{"compound": "BeZnS2", "space_group": "P-4m2, no. 115", "method": "PBEsol", "static relative permittivity": 8.3}